An O atom (neighbours Ga at 1.86 Å (which has 3 O), Zn at 1.96 Å (4 O), Zn at 2.02 Å (5 O), Zn at 2.03 Å (5 O); 2.9 Å from the defect) at an O vacancy (charge 0; the missing O was bonded to 1 In, 1 Ga and 2 Zn; nearest metals Ga at 1.4 Å, Zn at 1.6 Å, Zn at 1.7 Å, In at 2.7 Å and Zn at 3.3 Å) in amorphous multicomponent oxide with In, Ga and Zn cations in a mole ratio of 5:1:6 was studied in r²SCAN ΔSCF (remark: not checked against measurements; a learned potential made the glass), where its ΔE_B(O 1s) with respect to the pristine-film O average equals 0.60 eV.

Within B3LYP-D4/C-PCM, the intermediate in the aqueous oxidation of the Si-Ge bond of SiH2(OH)-GeH3 (a cluster model of SiGe) by H2O2 with HCl (3 further explicit waters, etchant at 1 mol/L, its parts already together, multistep oxidation; at this point: adduct) is found to have a Si-Ge bond distance (bond to the leaving group) of 2.390 Å.

Within r²SCAN, TaN in P-62m (ε-phase structure, in tension along [0001], other stresses relaxed) is found to have a Cauchy stress at 1% tensile strain of 6.00 GPa, a Cauchy stress at 2.5% tensile strain of 14.5 GPa, a Cauchy stress at 5% tensile strain of 26.9 GPa, a Cauchy stress at 7.5% tensile strain of 36.9 GPa, a Cauchy stress at 10% tensile strain of 45.2 GPa and a Cauchy stress at 12.5% tensile strain of 51.9 GPa.

A beryllium atom occupying a gallium lattice site complexed with the nitrogen vacancy (Be_Ga–V_N) in gallium nitride (GaN) (charge 0, atom: Ga with 3 N at 1.96 Å, 1.9 Å from the defect) was studied in r²SCAN (remark: the vacancy's electrons may be shared out unevenly), where its ground-state partial charge on gallium from Bader analysis equals 1.20 e and its change in Ga Bader charge relative to the perfect crystal equals -0.41 e.